DFT results

[DD-PBE0 on HSE06 geometries] rutile tin(IV) oxide (space group #136), Cu_Sn center, charge 0, spin 3/2, about C2v symmetry, nucleus: Sn with 6 O at 2.05 to 2.08 Å, 3.58 Å from the atom with the most spin, mean of 2 alike (remark: the ground state is unsure; the isotropic part lacks core polarization): a_iso(¹¹⁹Sn) = 14.0 MHz, A_dip(¹¹⁹Sn) (A∥ = A_iso + 2A_dip) = -1.91 MHz